DFT results

1. Li2BC5 in Cmcm: GGA-PBE density 2.25 g/cm³, energy above competing phases 31 meV/atom, cohesive energy 6.21 eV/atom, states at Fermi level 0.13 per eV per atom
2. manganese dioxide (MnO2) in P-3m1: GGA-PBE density 5.11 g/cm³, energy above competing phases 68 meV/atom, cohesive energy 4.99 eV/atom [measured: MnO2 (phase not stated): density = 5026 kg/m³ (298 K), cohesive energy = 4.5 eV per atom]
3. BaSrTiO4 in C2/m: r2SCAN meta-GGA density 4.81 g/cm³, cohesive energy 6.11 eV/atom
4. BaCu2O3 in Cmmm: r2SCAN meta-GGA density 5.79 g/cm³, energy above competing phases 6 meV/atom, cohesive energy 4.55 eV/atom
5. Sc6FeSb2 in P-62m: GGA-PBE density 4.78 g/cm³, energy above competing phases -12 meV/atom, cohesive energy 4.47 eV/atom, states at Fermi level 1.03 per eV per atom
6. La2AuN in P63/mmc: r2SCAN meta-GGA density 8.66 g/cm³, energy above competing phases 152 meV/atom, cohesive energy 5.08 eV/atom, states at Fermi level 0.79 per eV per atom
7. PdNi2F6 in P4_2/mnm: r2SCAN meta-GGA density 5.20 g/cm³, energy above competing phases 13 meV/atom, cohesive energy 4.04 eV/atom
8. Ag2RaGeS4 in I-42m: r2SCAN meta-GGA density 5.45 g/cm³, energy above competing phases -28 meV/atom, cohesive energy 3.77 eV/atom